Simulation summary

When rhombohedral BeZn4SSe4 (space group R3m, No. 160) is calculated with PBEsol, the conduction-band effective mass is 0.13 m₀. When tetragonal MgBe2ZnSe4 (space group P-42m, No. 111) is calculated with HSEsol, the conduction-band effective mass is 0.32 m₀.